| Formula | Space group | System | Theory | Average volume per atom [Å³ per atom] |
|---|---|---|---|---|
| Pb4SnSe5 | I4/mmm | -1.6% uniaxial strain along [001] | PBE | 29.2 |
| titanium aluminide | P-6m2 | -1% biaxial strain in the (0001) plane | EAM (force field) | 17.3 |